1. 2H-GaAs: HSE06 hybrid DFT computed max. energy gap near EF 1.284 eV, computed electronic gap between occupied and empty levels 1.284 eV [measured: GaAs (phase not stated): band gap 1.42 eV (298 K, direct, high purity)]
2. InAl₃PAs₃ (R3m), Cd_In defect, 1 out of 4: HSE06 hybrid DFT computed max. energy gap near EF 1.832 eV, computed electronic gap between occupied and empty levels 0.000 eV
3. Mo₂S₂SeTe, free-standing 2D crystal: GGA-PBEsol computed max. energy gap near EF 1.405 eV, computed electronic gap between occupied and empty levels 1.405 eV
4. Cs₂MgMnCl₆ (I4/mmm), Te_Cl defect, 1 out of 18: HSE06 hybrid DFT (remark: doubtful: the run may have ended in a false, metastable or unconverged electronic or spin state) computed max. energy gap near EF 2.316 eV, computed electronic gap between occupied and empty levels 0.000 eV, total spin magnetic moment of the cell 16 μB
5. Mg₃GeSi₄N₈ (C2): HSE06 hybrid DFT computed max. energy gap near EF 1.364 eV, computed electronic gap between occupied and empty levels 0.760 eV
6. SnTeS₄, free-standing 2D crystal: HSE06 hybrid DFT computed max. energy gap near EF 1.440 eV, computed electronic gap between occupied and empty levels 1.440 eV
7. Fr₂PdSe₂ (Immm): GGA-PBEsol computed max. energy gap near EF 0.725 eV, computed electronic gap between occupied and empty levels 0.725 eV
8. Ag₂AuGaF₆ (C2/m): GW (G₀W₀@HSE06) computed max. energy gap near EF 3.994 eV, computed electronic gap between occupied and empty levels 3.994 eV